Computed values

1. WOsB2 (Amm2): r²SCAN rms group velocity of electrons at the Fermi energy 5.62 10⁵ m/s, plasma frequency along the a axis 7.62 eV, intraband plasma frequency for b-axis polarisation 4.69 eV, unscreened plasma frequency along c 6.38 eV
2. A15 HgTi3 (No. 223): r²SCAN rms group velocity of electrons at the Fermi energy 1.94 10⁵ m/s, plasma frequency along the a axis 2.27 eV, intraband plasma frequency for b-axis polarisation 2.27 eV, unscreened plasma frequency along c 2.27 eV
3. Mo2B3 (No. 63): r²SCAN rms group velocity of electrons at the Fermi energy 5.44 10⁵ m/s, plasma frequency along the a axis 6.01 eV, intraband plasma frequency for b-axis polarisation 3.97 eV, unscreened plasma frequency along c 6.71 eV
4. Zr4RhAg (P4/mmm): r²SCAN rms group velocity of electrons at the Fermi energy 4.01 10⁵ m/s, plasma frequency along the a axis 3.97 eV, intraband plasma frequency for b-axis polarisation 3.97 eV, unscreened plasma frequency along c 2.59 eV
5. Mo5Ge3 (I4/mcm): r²SCAN rms group velocity of electrons at the Fermi energy 3.21 10⁵ m/s, plasma frequency along the a axis 2.98 eV, intraband plasma frequency for b-axis polarisation 2.98 eV, unscreened plasma frequency along c 3.34 eV
6. CaCu4As2 (R-3m): r²SCAN rms group velocity of electrons at the Fermi energy 5.99 10⁵ m/s, plasma frequency along the a axis 3.27 eV, intraband plasma frequency for b-axis polarisation 3.27 eV, unscreened plasma frequency along c 2.99 eV
7. InTi2N MAX phase: r²SCAN rms group velocity of electrons at the Fermi energy 3.36 10⁵ m/s, plasma frequency along the a axis 3.39 eV, intraband plasma frequency for b-axis polarisation 3.39 eV, unscreened plasma frequency along c 3.22 eV
8. Zr5Ge4 (No. 92): r²SCAN rms group velocity of electrons at the Fermi energy 2.25 10⁵ m/s, plasma frequency along the a axis 2.21 eV, intraband plasma frequency for b-axis polarisation 2.21 eV, unscreened plasma frequency along c 1.51 eV